amorphous InGaZnO4 of low density (5.24 g/cm³), O atom (of a hydroxyl; neighbours In at 2.11 Å (which has 5 O), Zn at 2.17 Å (4 O), Zn at 2.19 Å (4 O); H at 0.973 Å; 0.97 Å from the defect) at interstitial H (charge +1; as a hydroxyl; nearest metals In at 2.6 Å, Zn at 2.7 Å, Zn at 2.7 Å, Zn at 2.7 Å and Ga at 3.3 Å), 1 eV broadening, energy scale calibrated to ZnO's measured peak / r2SCAN with half a core hole (remark: not checked against measurements; a learned potential made the glass) / oxygen K-shell absorption cross-section σ at the spectrum's only peak: 1.77 Mb